Calculations on magnesium substituting for aluminum next to copper at an interstitial site (Mg_{Al}–Cuᵢ) in alpha-Al₂O₃ in R3̄c (charge +1, spin 1/2, about C1 symmetry, nucleus: O with 4 Al at 1.91 to 2.11 Å and 1 Cu at 1.96 Å, 1.96 Å from the atom with the most spin) with HSE06 yield a ¹⁷O principal hyperfine coupling constant (smallest in magnitude) of -17.5 MHz, an oxygen-17 hyperfine interaction tensor eigenvalue with the middle absolute value of -17.5 MHz, a largest-magnitude principal value of the ¹⁷O hyperfine tensor of -56.7 MHz and a core-polarisation term of the isotropic ¹⁷O HFCC of 9.93 MHz.